Relaxed structures from a DFT study of interstitial O near the interface of SiO2 on the polar faces of GaN

They can include metastable forms and reference structures, such as a clean host or a free molecule. Learned potentials proposed many of the starting structures, and made any amorphous part.

A periodic cell (Ga79H6N75O74Si33, charge +1, net moment 1 μB), relaxed in r2SCAN:
267
Lattice="11.4786 0 0 -0.4415 11.4701 0 0.483 -0.349 25.1699" pbc="T T T"
N 2.276 8.871 0.434
N 8.434 7.225 0.51
N 4.568 11.132 0.583
N 9.354 4.206 0.688
N 6.223 4.907 0.735
N 3.199 5.757 0.704
N 0.091 6.503 0.702
N 5.387 8.035 0.673
N 1.86 0.482 0.841
N 0.985 3.494 0.833
N 10.682 9.585 0.819
N 7.697 10.375 0.832
N 10.288 1.211 0.895
N 7.168 1.95 0.882
N 4.081 2.749 0.955
Ga 1.854 7.083 1.245
Ga 10.228 7.757 1.238
Ga 4.049 9.37 1.2
Ga 3.694 0.906 1.32
Ga 11.095 4.762 1.341
Ga 7.987 5.454 1.253
Ga 7.171 8.571 1.308
Ga 1 10.112 1.307
Ga 6.73 0.137 1.357
Ga 8.948 2.455 1.413
Ga 2.736 4.023 1.421
Ga 4.972 6.228 1.357
Ga 0.538 1.731 1.478
Ga 5.852 3.211 1.508
Ga 9.428 10.913 1.478
N 8.028 5.52 3.244
N 1.871 7.068 3.233
N 10.224 7.799 3.236
N 4.065 9.341 3.206
N 6.718 0.147 3.324
N 3.652 0.916 3.311
N 11.118 4.747 3.304
N 4.958 6.282 3.303
N 7.158 8.559 3.263
N 0.993 10.093 3.275
N 0.557 1.706 3.402
N 8.918 2.467 3.37
N 5.837 3.218 3.425
N 2.738 4.004 3.359
N 9.387 10.871 3.409
Ga 1.887 0.406 3.932
Ga 9.345 4.269 3.94
Ga 3.188 5.796 3.931
Ga 0.096 6.543 3.877
Ga 8.474 7.285 3.909
Ga 5.385 8.074 3.906
Ga 2.324 8.834 3.905
Ga 10.712 9.564 3.925
Ga 7.595 10.339 3.937
Ga 4.512 11.104 3.936
Ga 10.259 1.206 3.987
Ga 7.158 1.925 3.983
Ga 4.054 2.703 3.98
Ga 0.972 3.501 3.977
Ga 6.286 5.022 3.964
N 1.87 0.408 5.895
N 10.256 1.207 5.938
N 7.14 1.939 5.925
N 4.049 2.716 5.939
N 0.972 3.486 5.917
N 9.341 4.278 5.899
N 6.275 5.026 5.919
N 3.2 5.788 5.886
N 0.107 6.539 5.858
N 8.47 7.3 5.878
N 5.399 8.072 5.889
N 2.33 8.841 5.876
N 10.713 9.583 5.9
N 7.585 10.346 5.898
N 4.509 11.112 5.91
Ga 6.714 0.157 6.541
Ga 3.623 0.919 6.536
Ga 0.568 1.693 6.531
Ga 8.9 2.488 6.502
Ga 5.828 3.24 6.536
Ga 2.728 4.018 6.535
Ga 11.12 4.753 6.509
Ga 1.879 7.058 6.496
Ga 10.239 7.787 6.48
Ga 1.01 10.105 6.512
Ga 9.355 10.872 6.463
Ga 8.022 5.537 6.575
Ga 4.955 6.294 6.555
Ga 7.162 8.568 6.55
Ga 4.088 9.332 6.557
N 8.876 2.492 8.434
N 1.899 7.066 8.438
N 9.354 10.882 8.422
N 6.719 0.169 8.507
N 3.608 0.921 8.501
N 0.582 1.677 8.502
N 5.814 3.251 8.492
N 2.7 4.032 8.484
N 11.116 4.733 8.461
N 4.961 6.293 8.527
N 10.237 7.799 8.453
N 7.185 8.576 8.532
N 4.102 9.334 8.546
N 1 10.107 8.517
N 8.007 5.546 8.55
Ga 10.678 9.598 8.873
Ga 10.23 1.229 8.961
Ga 0.133 6.535 9.005
Ga 7.13 1.973 9.117
Ga 4.025 2.748 9.054
Ga 0.962 3.474 9.141
Ga 9.34 4.249 9.1
Ga 2.311 8.812 9.14
Ga 7.615 10.372 9.131
Ga 4.511 11.154 9.114
Ga 1.879 0.402 9.203
Ga 6.239 5.006 9.219
Ga 3.191 5.792 9.173
Ga 8.503 7.31 9.212
Ga 5.444 8.042 9.187
N 10.19 1.316 10.844
O 10.392 9.787 10.837
N 3.967 2.778 10.945
N 0.211 6.48 10.874
N 9.327 4.25 11.044
N 7.093 1.983 11.079
N 3.21 5.783 11.106
N 2.389 8.811 11.101
N 7.637 10.413 11.091
N 4.491 11.173 11.111
N 0.914 3.405 11.169
N 6.192 4.973 11.238
N 8.519 7.286 11.207
N 5.499 8.058 11.218
N 1.91 0.393 11.299
Ga 4.156 9.345 11.464
Ga 0.422 1.572 11.637
Ga 11.111 4.764 11.562
Ga 6.716 0.205 11.726
Ga 3.729 1.081 11.747
Ga 8.866 2.499 11.667
Ga 5.693 3.148 11.726
Ga 9.279 11.163 11.657
Ga 2.706 4.014 11.791
Ga 7.975 5.465 11.764
Ga 1.879 7.006 11.789
Ga 10.32 7.345 11.883
Ga 7.271 8.64 11.894
N 11.059 9.151 11.864
Ga 4.903 6.283 11.956
Ga 1.298 10.08 12.092
O 10.874 0.224 13.101
O 10.674 5.885 13.102
O 4.894 2.049 13.21
H 2.688 3.938 13.315
H 1.636 7.025 13.298
O 8.943 1.944 13.4
O 6.654 -0.167 13.462
O 8.188 5.264 13.544
O 7.438 8.954 13.68
O 4.847 6.366 13.777
O 1.566 9.841 13.819
Si 9.833 0.894 14.245
Si 9.591 5.486 14.278
Si 7.089 10.358 14.427
Si 4.995 2.421 14.825
O 8.503 11.126 14.789
O 6.102 3.627 14.88
O 3.256 8.077 14.933
O 10.094 4.155 14.998
Si 4.002 6.654 15.129
Si 2.495 9.493 15.069
O 3.625 10.655 15.053
O 3.54 2.907 15.334
O 2.869 5.483 15.307
O 9.659 6.776 15.255
O 10.69 1.632 15.391
O 1.007 3.525 15.658
O 5.497 1.216 15.767
O 6.158 10.238 15.753
Si 10.941 3.149 15.934
Si 2.526 4.027 15.927
O 7.451 5.78 16.047
Si 4.816 11.102 16.051
Si 6.829 4.263 16.191
O 1.63 9.507 16.413
O 4.872 6.744 16.529
Si 8.582 6.91 16.452
O 7.94 3.223 16.726
O 8.252 8.489 16.66
O 10.55 9.854 16.875
O 5.673 4.402 17.322
O 10.404 3.253 17.469
O 2.649 4.122 17.509
Si 9.068 9.623 17.511
Si 0.53 9.579 17.569
O 4.31 10.821 17.552
O 8.137 10.935 17.714
Si 5.335 5.903 17.864
O 9.194 6.441 17.872
Si 8.874 3.144 18.063
O 0.53 8.167 18.377
O 0.934 10.807 18.559
O 6.675 6.394 18.682
O 8.64 1.776 18.866
Si 2.791 4.869 18.919
O 4.114 5.815 18.91
Si 8.055 0.282 19.036
O 9.423 9.168 19.031
Si 4.927 -0.175 19.091
O 8.432 4.328 19.086
Si 8.208 5.937 19.066
O 6.467 0.286 19.21
O 1.509 5.807 19.212
O 4.022 1.148 19.336
Si 1.032 7.288 19.645
O 2.944 3.659 19.951
O 4.075 10.032 20.044
Si 1.22 -0.126 20.088
O 1.652 1.42 20.294
Si 3.138 2.106 20.311
O 2.303 8.047 20.29
Si 9.478 10.072 20.387
O 8.184 11.031 20.375
O 8.658 6.588 20.464
O 10.727 11.087 20.516
O 11.286 7.082 20.707
Si 2.904 9.386 20.974
O 1.728 10.492 21.074
Si 9.815 7.33 21.323
O 9.538 8.917 21.497
O 3.939 2.222 21.706
O 5.346 0.059 22.313
O 3.257 8.965 22.51
Si 4.823 1.485 22.816
O 9.673 6.737 22.85
O 5.743 8.963 23.38
O 4.905 4.479 23.493
O 11.061 4.575 23.532
O 2.311 5.053 23.546
O 1.112 7.654 23.495
O 6.033 2.244 23.592
O 9.748 2.232 23.612
O 8.349 4.425 23.619
O 6.966 6.568 23.647
O 1.106 1.206 23.72
O 7.772 -0.238 23.793
O 4.266 6.92 23.787
O 8.32 8.642 23.818
Si 2.266 8.716 23.785
Ga 5.587 10.7 23.752
O 9.899 10.662 23.814
Ga 0.742 5.905 23.904
Si 8.519 7.056 23.938
O 1.591 10.204 23.876
O 3.692 1.011 23.953
Si 9.774 3.774 24.031
Ga 6.589 4.019 23.953
Ga 10.839 0.904 24.083
Si 3.761 5.394 24.072
Si 5.725 7.567 24.068
Si 2.287 0.283 24.247
Si 8.431 10.178 24.227
H 7.617 1.573 25.025
H 1.479 3.095 24.978
H 11.112 9.36 24.972
H 4.65 2.433 25.11

A periodic cell (Ga79H6N75O74Si33), relaxed in r2SCAN:
267
Lattice="11.4786 0 0 -0.4415 11.4701 0 0.483 -0.349 25.1699" pbc="T T T"
N 2.302 8.846 0.437
N 8.461 7.199 0.5
N 4.596 11.109 0.594
N 9.383 4.178 0.692
N 6.252 4.878 0.743
N 3.228 5.73 0.708
N 0.122 6.475 0.71
N 5.412 8.011 0.678
N 1.014 3.462 0.843
N 10.709 9.556 0.824
N 7.722 10.353 0.835
N 1.885 0.452 0.854
N 10.317 1.184 0.9
N 7.199 1.921 0.892
N 4.112 2.719 0.965
Ga 10.255 7.728 1.248
Ga 4.075 9.346 1.214
Ga 3.72 0.877 1.342
Ga 8.018 5.429 1.262
Ga 1.884 7.057 1.26
Ga 7.201 8.546 1.318
Ga 1.027 10.082 1.323
Ga 6.758 0.108 1.379
Ga 8.979 2.425 1.431
Ga 2.766 3.993 1.431
Ga 11.126 4.732 1.353
Ga 5.001 6.202 1.365
Ga 0.565 1.699 1.501
Ga 5.883 3.181 1.522
Ga 9.455 10.884 1.487
N 1.905 7.036 3.242
N 10.255 7.764 3.238
N 4.096 9.308 3.216
N 6.755 0.109 3.339
N 3.684 0.879 3.326
N 11.152 4.71 3.309
N 8.065 5.485 3.251
N 4.992 6.249 3.306
N 7.194 8.526 3.272
N 1.026 10.058 3.281
N 0.586 1.666 3.419
N 8.956 2.424 3.383
N 5.873 3.18 3.434
N 2.771 3.968 3.363
N 9.42 10.834 3.409
Ga 3.223 5.76 3.943
Ga 0.127 6.509 3.891
Ga 8.511 7.25 3.931
Ga 5.419 8.041 3.919
Ga 2.355 8.804 3.928
Ga 10.745 9.53 3.94
Ga 1.918 0.365 3.961
Ga 10.292 1.155 4.021
Ga 7.194 1.887 4.006
Ga 4.088 2.667 3.996
Ga 1.005 3.463 3.991
Ga 9.382 4.226 3.954
Ga 6.32 4.987 3.972
Ga 7.639 10.305 3.966
Ga 4.549 11.068 3.958
N 1.906 0.362 5.914
N 7.18 1.893 5.942
N 4.085 2.673 5.947
N 1.008 3.442 5.922
N 9.384 4.218 5.903
N 6.311 4.984 5.918
N 3.243 5.745 5.889
N 0.142 6.499 5.86
N 8.514 7.259 5.898
N 5.435 8.036 5.894
N 2.363 8.81 5.891
N 10.755 9.542 5.892
N 7.64 10.307 5.923
N 4.556 11.07 5.925
N 10.294 1.135 5.967
Ga 8.949 2.425 6.53
Ga 5.866 3.197 6.548
Ga 2.761 3.976 6.549
Ga 11.16 4.713 6.522
Ga 1.918 7.017 6.498
Ga 10.293 7.769 6.516
Ga 6.763 0.109 6.576
Ga 3.662 0.872 6.555
Ga 0.603 1.65 6.558
Ga 8.065 5.479 6.572
Ga 4.997 6.257 6.569
Ga 7.197 8.534 6.567
Ga 4.123 9.294 6.578
Ga 1.025 10.062 6.566
Ga 9.417 10.792 6.551
N 1.947 7.018 8.424
N 6.772 0.114 8.539
N 3.658 0.872 8.509
N 0.615 1.637 8.514
N 8.934 2.409 8.456
N 5.853 3.205 8.494
N 2.733 3.989 8.489
N 11.159 4.688 8.464
N 8.051 5.464 8.53
N 5.011 6.258 8.536
N 10.298 7.768 8.46
N 7.211 8.546 8.543
N 1.029 10.066 8.54
N 9.43 10.768 8.505
N 4.146 9.293 8.562
Ga 10.28 1.129 9.012
Ga 0.179 6.489 9.008
Ga 7.173 1.929 9.131
Ga 4.059 2.703 9.055
Ga 9.396 4.175 9.109
Ga 8.533 7.257 9.114
Ga 2.344 8.767 9.131
Ga 4.558 11.111 9.148
Ga 1.918 0.368 9.217
Ga 0.991 3.428 9.174
Ga 6.28 4.96 9.228
Ga 3.234 5.751 9.174
Ga 5.484 8.006 9.222
Ga 10.762 9.507 9.199
Ga 7.672 10.324 9.213
N 10.254 1.097 10.889
N 3.983 2.728 10.936
N 0.311 6.45 10.872
N 9.414 4.077 11.036
N 8.717 6.89 10.994
N 7.128 1.965 11.078
N 3.276 5.741 11.095
N 2.373 8.767 11.079
N 0.923 3.379 11.19
N 6.216 4.913 11.241
N 10.813 9.436 11.221
N 7.701 10.404 11.181
N 4.542 11.132 11.155
N 1.937 0.372 11.273
N 5.492 8.041 11.256
Ga 4.104 9.319 11.484
Ga 11.126 4.783 11.592
Ga 0.445 1.533 11.685
Ga 8.954 2.329 11.652
Ga 5.702 3.101 11.727
Ga 8.044 5.247 11.735
Ga 10.468 7.535 11.719
Ga 9.552 10.836 11.706
Ga 6.781 0.216 11.762
Ga 3.732 1.032 11.752
Ga 2.727 3.979 11.78
Ga 1.947 6.958 11.791
Ga 1.101 10.007 11.9
Ga 4.949 6.234 11.976
Ga 7.044 8.837 12.126
O 8.566 7.798 12.191
O 10.666 5.952 13.056
O 10.965 0.264 13.204
O 4.822 2.09 13.219
H 2.692 3.991 13.303
H 1.717 6.952 13.299
O 9.025 2.017 13.432
O 6.683 0.151 13.543
O 8.183 5.224 13.524
O 1.49 9.798 13.651
O 4.801 6.336 13.799
O 6.986 9.125 13.896
Si 9.584 5.559 14.222
Si 9.867 0.934 14.269
Si 6.971 10.599 14.546
Si 4.887 2.531 14.807
O 6.036 3.692 14.847
O 3.27 8.175 14.834
O 8.499 11.17 14.804
Si 2.413 9.545 14.93
O 10.068 4.266 15.035
O 3.518 10.748 14.979
Si 3.947 6.732 15.115
O 9.585 6.859 15.196
O 3.44 3.071 15.263
O 2.76 5.625 15.367
O 10.651 1.699 15.461
O 0.938 3.625 15.726
O 5.261 1.363 15.843
Si 2.449 4.145 15.944
O 6.064 10.547 15.889
Si 10.872 3.231 15.964
O 7.361 5.875 15.996
Si 6.764 4.351 16.141
Si 4.618 11.243 16.069
O 1.569 9.535 16.297
Si 8.517 6.975 16.394
O 4.792 6.848 16.534
O 8.202 8.556 16.64
O 7.873 3.317 16.695
O 10.541 9.868 16.845
O 5.611 4.492 17.28
O 10.318 3.324 17.5
O 2.647 4.152 17.527
Si 0.53 9.59 17.508
Si 9.059 9.664 17.476
O 4.061 10.89 17.539
O 8.191 11.014 17.674
Si 5.274 5.984 17.843
O 9.124 6.481 17.815
Si 8.777 3.216 18.048
O 0.549 8.171 18.309
O 0.944 10.797 18.531
O 6.614 6.482 18.657
O 8.498 1.846 18.839
Si 2.772 4.895 18.936
O 4.078 5.863 18.92
Si 8.015 0.314 18.975
Si 8.144 6.007 19.025
O 9.395 9.199 19
Si 4.859 -0.166 19.063
O 6.426 0.195 19.082
O 8.334 4.396 19.076
O 1.473 5.813 19.228
O 4.054 1.202 19.384
Si 1.002 7.311 19.609
O 2.937 3.688 19.979
O 4.032 10.048 20.034
Si 1.208 -0.122 20.055
O 1.652 1.424 20.267
Si 3.127 2.132 20.336
O 2.269 8.06 20.273
Si 9.442 10.115 20.347
O 8.156 11.087 20.326
O 8.61 6.657 20.42
O 10.705 11.116 20.465
O 11.238 7.148 20.653
Si 2.87 9.392 20.966
O 1.689 10.494 21.069
Si 9.772 7.38 21.286
O 9.489 8.968 21.472
O 3.898 2.222 21.751
O 5.364 0.057 22.31
O 3.251 8.956 22.491
Si 4.823 1.473 22.824
O 9.655 6.748 22.8
O 5.74 8.953 23.391
O 4.937 4.48 23.488
O 11.064 4.585 23.53
O 1.134 7.629 23.498
O 6.036 2.232 23.598
O 9.789 2.218 23.606
O 8.369 4.403 23.624
O 2.336 5.025 23.552
O 6.976 6.555 23.645
O 1.134 1.182 23.728
O 7.792 -0.255 23.791
O 4.274 6.91 23.794
O 8.326 8.628 23.822
Si 2.287 8.692 23.789
O 9.918 10.645 23.819
Ga 5.603 10.695 23.757
Ga 0.772 5.883 23.919
Si 8.532 7.042 23.928
O 1.608 10.178 23.886
O 3.717 0.973 23.972
Si 9.797 3.757 24.037
Ga 6.61 4.001 23.965
Ga 10.865 0.885 24.096
Si 3.785 5.376 24.079
Si 5.738 7.554 24.076
Si 8.45 10.163 24.234
Si 2.308 0.254 24.265
H 7.651 1.54 25.036
H 1.508 3.053 24.989
H 11.143 9.33 24.977
H 4.688 2.396 25.121

A periodic cell (Ga79H6N75O74Si33, charge -2), relaxed in r2SCAN:
267
Lattice="11.4786 0 0 -0.4415 11.4701 0 0.483 -0.349 25.1699" pbc="T T T"
N 2.254 8.845 0.382
N 8.418 7.202 0.461
N 5.37 7.995 0.637
N 4.544 11.105 0.558
N 9.329 4.181 0.655
N 6.206 4.873 0.71
N 3.179 5.724 0.672
N 0.067 6.473 0.667
N 1.831 0.453 0.799
N 0.961 3.47 0.805
N 10.657 9.558 0.777
N 7.664 10.343 0.785
N 10.256 1.192 0.866
N 7.14 1.92 0.861
N 4.059 2.724 0.937
Ga 7.967 5.431 1.247
Ga 1.831 7.048 1.224
Ga 10.204 7.728 1.22
Ga 4.029 9.335 1.178
Ga 3.666 0.879 1.313
Ga 11.069 4.732 1.337
Ga 4.949 6.192 1.347
Ga 7.149 8.537 1.288
Ga 0.975 10.082 1.282
Ga 6.705 0.108 1.359
Ga 8.916 2.433 1.41
Ga 2.709 3.991 1.422
Ga 9.396 10.886 1.45
Ga 0.51 1.705 1.459
Ga 5.828 3.181 1.512
N 7.993 5.477 3.226
N 1.836 7.015 3.191
N 10.183 7.754 3.193
N 7.123 8.515 3.227
N 4.04 9.301 3.162
N 0.962 10.056 3.23
N 6.681 0.113 3.304
N 3.621 0.88 3.278
N 8.878 2.433 3.348
N 2.701 3.958 3.346
N 11.078 4.702 3.285
N 4.924 6.235 3.28
N 0.518 1.675 3.363
N 5.805 3.179 3.418
N 9.341 10.837 3.364
Ga 1.851 0.382 3.917
Ga 3.155 5.749 3.939
Ga 0.055 6.501 3.873
Ga 8.436 7.244 3.911
Ga 5.35 8.028 3.904
Ga 2.297 8.783 3.867
Ga 10.668 9.525 3.893
Ga 7.551 10.294 3.932
Ga 4.472 11.065 3.938
Ga 10.223 1.17 3.978
Ga 7.127 1.886 4.008
Ga 4.021 2.659 3.999
Ga 0.931 3.457 3.995
Ga 9.308 4.224 3.964
Ga 6.251 4.982 3.985
N 1.825 0.393 5.842
N 0.05 6.488 5.825
N 2.304 8.766 5.796
N 10.659 9.535 5.827
N 10.211 1.163 5.896
N 7.107 1.89 5.936
N 4.01 2.66 5.939
N 0.919 3.432 5.919
N 9.294 4.217 5.907
N 6.23 4.978 5.924
N 3.161 5.725 5.875
N 8.418 7.246 5.859
N 5.352 8.013 5.86
N 7.517 10.284 5.864
N 4.455 11.065 5.887
Ga 0.987 10.06 6.412
Ga 9.294 10.831 6.436
Ga 11.073 4.707 6.545
Ga 1.825 6.998 6.482
Ga 10.187 7.751 6.479
Ga 6.659 0.1 6.569
Ga 3.563 0.86 6.581
Ga 0.503 1.631 6.581
Ga 8.877 2.416 6.57
Ga 5.786 3.188 6.575
Ga 2.678 3.956 6.563
Ga 7.981 5.486 6.61
Ga 4.908 6.25 6.594
Ga 7.102 8.508 6.576
Ga 4.04 9.278 6.551
N 1.021 10.049 8.294
N 9.258 10.822 8.327
N 1.827 6.978 8.395
N 10.166 7.766 8.422
N 6.65 0.104 8.512
N 3.533 0.852 8.522
N 0.487 1.607 8.526
N 8.864 2.399 8.491
N 5.767 3.198 8.513
N 2.642 3.955 8.492
N 11.059 4.694 8.476
N 7.09 8.49 8.533
N 4.044 9.273 8.496
N 7.963 5.485 8.563
N 4.902 6.249 8.554
Ga 10.682 9.583 8.796
Ga 0.052 6.517 9.039
Ga 10.18 1.064 9.146
Ga 3.967 2.67 9.091
Ga 2.233 8.761 9.057
Ga 7.575 10.289 9.12
Ga 7.096 1.909 9.15
Ga 0.886 3.404 9.191
Ga 9.292 4.177 9.156
Ga 3.121 5.728 9.18
Ga 4.437 11.065 9.159
Ga 1.737 0.275 9.267
Ga 6.191 4.962 9.266
Ga 8.446 7.265 9.259
Ga 5.33 8.027 9.286
O 10.992 10.371 10.371
N 0.062 6.539 10.904
N 2.16 8.765 10.944
N 3.933 2.726 10.985
N 7.676 10.278 11.04
N 10.121 1.077 11.053
N 7.069 1.919 11.086
N 9.269 4.168 11.082
N 3.126 5.729 11.104
N 4.459 11.086 11.137
N 0.826 3.41 11.17
N 8.441 7.246 11.233
N 1.87 0.371 11.293
N 6.15 4.941 11.274
N 5.285 8.087 11.309
Ga 11.023 4.809 11.59
Ga 9.565 10.605 11.63
Ga 6.75 0.093 11.656
Ga 3.638 0.974 11.65
Ga 8.864 2.362 11.735
Ga 1.773 7.005 11.725
Ga 0.382 1.558 11.796
Ga 5.674 3.089 11.758
Ga 2.624 3.96 11.798
Ga 7.962 5.425 11.817
Ga 3.784 9.364 11.762
Ga 7.149 8.592 11.895
Ga 0.847 9.944 11.864
Ga 4.821 6.261 11.951
Ga 10.283 7.606 11.996
N 10.648 9.319 12.645
O 10.664 5.893 13.138
O 4.988 2.176 13.292
H 2.606 3.895 13.329
H 1.698 7.034 13.262
O 2.477 9.758 13.293
O 6.775 -0.015 13.436
O 11.413 0.963 13.486
O 9.042 2.204 13.535
O 8.186 5.284 13.619
O 7.381 9.02 13.669
O 4.794 6.319 13.798
Si 10.009 1.151 14.29
Si 9.604 5.545 14.316
Si 7.266 10.498 14.326
O 8.749 11.204 14.515
Si 5.054 2.508 14.876
Si 2.727 9.523 14.895
O 6.118 3.739 15.04
O 3.319 8.056 15.135
O 10.131 4.33 15.214
Si 4.01 6.604 15.17
O 3.827 10.655 15.19
O 9.631 6.875 15.265
O 3.567 2.921 15.386
O 2.832 5.483 15.37
O 10.439 1.763 15.748
O 6.441 10.458 15.747
O 5.571 1.319 15.844
O 1.009 3.499 15.82
Si 2.534 4.012 15.973
O 1.49 9.678 15.954
Si 10.913 3.26 16.121
Si 5.044 11.19 16.085
O 7.465 5.843 16.163
Si 6.886 4.314 16.328
Si 8.604 6.982 16.486
O 4.905 6.663 16.566
O 8.262 8.56 16.725
O 8.014 3.294 16.869
O 10.561 9.944 16.878
Si 0.622 9.643 17.316
O 5.786 4.419 17.527
Si 9.1 9.693 17.537
O 2.772 4.118 17.553
O 4.616 10.85 17.609
O 10.467 3.466 17.691
O 8.222 11.034 17.812
Si 5.384 5.936 17.943
O 9.222 6.514 17.918
O 0.691 8.215 18.139
Si 8.932 3.266 18.212
O 1.145 10.802 18.362
O 6.692 6.519 18.76
Si 2.85 4.913 18.93
O 8.738 1.883 19.015
O 4.154 5.881 18.987
O 9.459 9.181 19.043
Si 5.091 -0.127 19.136
Si 8.178 0.378 19.147
O 1.551 5.855 19.141
Si 8.227 6.053 19.116
O 8.428 4.444 19.223
O 4.152 1.192 19.313
O 6.599 0.373 19.403
Si 1.084 7.366 19.479
Si 1.364 -0.103 19.876
O 3.006 3.72 19.994
O 4.191 10.058 20.049
O 1.74 1.457 20.091
Si 3.215 2.144 20.246
O 2.338 8.127 20.159
O 10.869 11.12 20.288
Si 9.613 10.118 20.36
O 8.679 6.745 20.497
O 11.324 7.177 20.543
O 8.342 11.099 20.46
Si 2.964 9.42 20.908
O 1.826 10.567 20.951
Si 9.911 7.418 21.298
O 9.743 9.014 21.517
O 3.941 2.199 21.684
O 5.312 0.026 22.322
O 3.238 8.938 22.443
Si 4.808 1.463 22.806
O 9.742 6.778 22.817
O 1.106 7.628 23.439
O 5.722 8.94 23.361
O 4.894 4.446 23.467
O 11.042 4.556 23.496
O 2.299 5.036 23.51
O 6.029 2.218 23.567
O 9.732 2.221 23.565
O 8.335 4.414 23.575
O 6.977 6.561 23.593
O 7.75 -0.258 23.745
O 1.078 1.183 23.68
O 4.267 6.883 23.742
O 8.32 8.633 23.742
Si 2.255 8.697 23.733
O 1.592 10.193 23.803
Ga 5.567 10.674 23.761
O 9.876 10.66 23.789
O 3.658 1.021 23.93
Ga 6.579 3.993 23.945
Ga 0.727 5.883 23.887
Si 8.536 7.05 23.885
Si 9.756 3.758 24.006
Si 3.749 5.364 24.049
Si 5.722 7.536 24.038
Ga 10.813 0.899 24.074
Si 2.263 0.267 24.215
Si 8.409 10.163 24.19
H 11.084 9.329 24.93
H 7.583 1.544 25.005
H 1.459 3.078 24.952
H 4.623 2.416 25.094
